DFT results

monoclinic HfO2 (P21/c), vacant O lattice site, O site with CN = 3, q = +2, defect conc. 1E20/cm3, T = 300 K, relaxation-time approx., excl. free-carrier scattering; PBEsol (partly with r²SCAN force constants) + T-matrix and Boltzmann transport (remark: the same calculation in r2SCAN missed its lab check on dopants that give free carriers; the defect's scattering is probably a little low; the host's anharmonic force constants fit less well than usual; a lower structure may have been missed; this charge state may not be the stable one); vibrational frequency below which modes carry 50% of the phonon heat flux 2.1 THz; MFP at the 50% point of the phonon thermal conductivity accumulation function 39 nm
single N-for-Si substitution 0.5 Å deep in the Si/Ti-terminated C54-TiSi2(131) slab, shortest axis a, longest axis c; rev-vdW-DF2 (remark: metastable, as a structure with a displaced host atom lies lower); perpendicular height of nitrogen measured from the outermost atoms of the clean surface -0.89 angstrom; N offset from the lattice site 0.43 angstrom; nearest-neighbor N–Si distance 1.93 angstrom; nearest-neighbor N–Ti distance 1.95 angstrom; Bader charge of the nitrogen atom -1.66 e; largest shift in a host atom's position 0.94 angstrom
amorphous TiO2 with 4.1 OH per nm², MoO2Cl2 adsorbed on a full inhibitor layer of trimethoxy(propyl)silane (bound by Si(nPr)(OMe)3 + H* → SiC5H13O2* + CH4O; 2.0 per nm²), less one molecule per cell,, 1.46 nm² cell; transition-state theory on rev-vdW-DF2//r²SCAN+rVV10 (remark: not checked against measurements; one patch of a glass that a learned potential made; with estimated vibrations); Arrhenius parameter Ea of molecular desorption at 400 °C 0.95 eV; log10 of the molecular desorption rate constant in s⁻¹ at 250 °C 8.3; log10 of the molecular desorption rate constant in s⁻¹ at 400 °C 10.4; log10 of the molecular desorption rate constant in s⁻¹ at 550 °C 11.7
the reaction WF6* + Si* → WF5* + SiF* on Si-terminated tetragonal WSi2(112); harmonic transition-state theory on RPBE//rev-vdW-DF2 (remark: DFT didn't follow the whole path); log10 of the forward rate constant in site⁻¹ s⁻¹ at 200 °C and unit coverages 1.9; log10 of the forward rate constant in site⁻¹ s⁻¹ at 300 °C and unit coverages 3.7; log10 of the forward rate constant in site⁻¹ s⁻¹ at 400 °C and unit coverages 5.0
gas-phase dissociative ionization e⁻ + ZnMeI → ZnMe + I⁺ + 2 e⁻; ωB97M-V//ωB97X-D3(BJ) (remark: not checked against measurements); thermodynamic threshold (T = 0 K) 13.74 eV
Ga2O3 (C2/m), β-Ga2O3 type, a > c > b, monoclinic angle 104°, [100] tension, other stress components relaxed; GGA-PBEsol (remark: not checked against measurements); ε_eng at peak tensile stress 10.4 %
Sc-doped, O-deficient tetragonal ZrO2 (P42/nmc) with Sc on 6.25% of cation sites and compensating vacancies on 1.56% of O sites, 0% biaxial strain relative to the polar phase's (001) plane, lowest-energy orientation for this phase, one Zr30Sc2O63 SQS cell; r²SCAN+rVV10 (remark: not checked against measurements); theoretical bandgap (counting any defect levels) 4.37 eV
thin melt-and-quench Al2O3 overlayer on the (110) surface of CsCl-type RhAl, surface cell of 100 Å², layer of 50 atoms/nm², ensemble average over 2 samples; r2SCAN meta-GGA (remark: not checked against measurements; a learned potential made the layer; a wider cell would probably scatter more); fraction of reflected electrons with conserved in-plane wavevector 0.76; proportion of electrons scattered into another band on reflection 0.16